DFT results

Within r²SCAN+rVV10, harmonic, cadmium(II) telluride (CdTe) (Pa-3) (element: Te) is found to have a root-mean-square displacement of Te along one axis at 298 K by r2SCAN with dispersion forces of 0.124 Å.
magnesium telluride (MgTe) (P6<sub>3</sub>/mmc) (element: Te) was studied in r²SCAN+rVV10, harmonic, where its root-mean-square displacement of Te along one axis at 298 K by r2SCAN with dispersion forces equals 0.099 Å.
RuTeSe (P2<sub>1</sub>3) (element: Te) was studied in r²SCAN+rVV10, harmonic, where its root-mean-square displacement of Te along one axis at 298 K by r2SCAN with dispersion forces equals 0.057 Å.
Within r²SCAN+rVV10, harmonic, ScHf<sub>3</sub>Zr<sub>2</sub>CuTe<sub>2</sub> (Pnma) is found to have a root-mean-square displacement of Te along one axis at 298 K by r2SCAN with dispersion forces of 0.079 Å.
Within r²SCAN+rVV10, harmonic, ordered OsTe<sub>0.75</sub>Se<sub>1.25</sub> (Pm) is found to have a root-mean-square displacement of Te along one axis at 298 K by r2SCAN with dispersion forces of 0.056 Å.